Task: estimate the MACE-MPA-0 (machine-learned potential) result for O₂PdRb₂ (Immm, #71).
Answer: formation energy from the elements -1.05 eV atom⁻¹

Q: What does DFT-r2SCAN give for ordered NbTe₁.₂₅S₀.₇₅ (Cm, #8) (remark: doubtful: it includes the strain energy of another functional's geometry)?
A: The formation energy from the elements is -0.79 eV atom⁻¹.

Task: estimate the DFT-PBEsol result for AgHfNb (I4mm, #107).
Answer: formation energy from the elements 0.05 eV atom⁻¹

Task: estimate the PET-MAD-S 1.6 (machine-learned potential) result for CuSeTl (P6₃/mmc, #194).
Answer: formation energy from the elements -0.32 eV atom⁻¹
Experiment gives CuSeTl (P4/nmm) a formation enthalpy of -81.37 kJ/mol, or -0.2811 eV/atom (298 K, EMF).

Task: estimate the optB88-vdW result for Hg₂La₃Sn₄ (C2/m, #12).
Answer: formation energy from the elements -0.69 eV atom⁻¹

Q: What does SevenNet-0 (machine-learned potential) give for CaFS (C2/m, #12)?
A: The formation energy from the elements is -2.51 eV atom⁻¹.

Task: estimate the PET-OMAD-S (machine-learned potential) result for Pb₅Pt₂ (R-3m, #166).
Answer: formation energy from the elements -0.08 eV atom⁻¹

Q: What does DFT-r2SCAN give for Fe5CoPd6 (Immm)?
A: The formation energy from the elements is -0.11 eV atom⁻¹.

Task: estimate the DFT-HSE06 result for ZrMoSi (I4/mmm) (remark: doubtful: it includes the strain energy of another functional's geometry).
Answer: formation energy from the elements -0.72 eV atom⁻¹

Task: estimate the DFT-PBEsol result for Ag₂CuInS₄ (Ama2, #40).
Answer: formation energy from the elements -0.21 eV atom⁻¹

Q: What does DFT (LDA) give for RbSb₂TlZn₂ (P-3m1, #164) (remark: doubtful: it includes the strain energy of another functional's geometry)?
A: The formation energy from the elements is -0.16 eV atom⁻¹.

Q: What does mBEEF give for Al₂Co₃Si (P4/mmm, #123) (spin-polarized, FM) (remark: doubtful: it includes the strain energy of another functional's geometry)?
A: The formation energy from the elements is -0.66 eV atom⁻¹.

Task: estimate the vdW-DF-cx result for ordered Cu₅Al₀.₅In₀.₅ (P-62m, #189).
Answer: formation energy from the elements -0.05 eV atom⁻¹

Task: estimate the DFT-HSE06 result for HgK₂Se₄Sn (I-42m, #121).
Answer: formation energy from the elements -0.83 eV atom⁻¹

Task: estimate the DFT-r2SCAN result for Mn₆O (P-31m, #162) (remark: doubtful: a missing or small moment may come from starting with too little spin, or none).
Answer: formation energy from the elements 0.20 eV atom⁻¹

Q: What does rev-vdW-DF2 give for Te₄VW (Cm, #8) (remark: doubtful: it includes the strain energy of another functional's geometry)?
A: The formation energy from the elements is -0.19 eV atom⁻¹.

Task: estimate the DFT-HSE06 result for BiBrCa₄Te₂ (P2, #3).
Answer: formation energy from the elements -1.63 eV atom⁻¹

Task: estimate the LAK result for CdO₇Si₂Zr (C2, #5).
Answer: formation energy from the elements -3.02 eV atom⁻¹

Q: What does DFT (LDA) give for Al₂Ge₂H₁₂N₂ (P2₁/c, #14) (remark: doubtful: it includes the strain energy of another functional's geometry)?
A: The formation energy from the elements is -0.27 eV atom⁻¹.

Q: What does GAM give for C₂CrN₂Nb₃ (P3m1, #156)?
A: The formation energy from the elements is 0.07 eV atom⁻¹.

Task: estimate the DFT (LDA) result for Al₅Co₂Cu₂Ir (C2/m, #12) (remark: doubtful: it includes the strain energy of another functional's geometry).
Answer: formation energy from the elements -0.45 eV atom⁻¹

Q: What does MACE-MPA-0 (machine-learned potential) give for AlFe₄Hf₃ (R-3m, #166)?
A: The formation energy from the elements is -0.33 eV atom⁻¹.

Q: What does rev-vdW-DF2 give for Ni₂SSe₂ (R-3m, #166)?
A: The formation energy from the elements is -0.29 eV atom⁻¹.

Q: What does DFT-PBEsol give for Ca₂SiTe₄ (P2₁/m, #11)?
A: The formation energy from the elements is -0.85 eV atom⁻¹.

Q: What does r2SCAN+SOC give for Cu₂LiSc₃ (P4/mmm, #123)?
A: The formation energy from the elements is -0.13 eV atom⁻¹.

Q: What does RPA@r2SCAN give for AgCdPd₂ (Fm-3m, #225)?
A: The formation energy from the elements is -0.32 eV atom⁻¹.

Task: estimate the PET-MAD-S 1.6 (machine-learned potential) result for Cu₄PbS₄Se₂Ti (Cm, #8).
Answer: formation energy from the elements -0.56 eV atom⁻¹

Q: What does DFT (LDA) give for IrPtRh₆ (P4/mmm, #123) (remark: doubtful: it includes the strain energy of another functional's geometry)?
A: The formation energy from the elements is 0.00 eV atom⁻¹.

Q: What does DFT-r2SCAN give for NiRh₂Sr₂ (Immm, #71)?
A: The formation energy from the elements is -0.18 eV atom⁻¹.

Q: What does DFT-r2SCAN give for Ni₃Pt₃Ti₂ (Pmmm, #47)?
A: The formation energy from the elements is -0.75 eV atom⁻¹.

Q: What does DFT-r2SCAN give for ZrIrAs (P4/nmm)?
A: The formation energy from the elements is -0.60 eV atom⁻¹.

Q: What does DFT-HSE06 give for Ti4PbC2Se (P-6m2)?
A: The formation energy from the elements is -0.97 eV atom⁻¹.